First-principles data

| Formula | Symmetry | System | Method | Remark | Lower limit of the stable charge states [e] |
|---|---|---|---|---|---|
| B-diniobium pentoxide | C2/c | P_Nb defect | HSE | a charge may not be stable | -2 |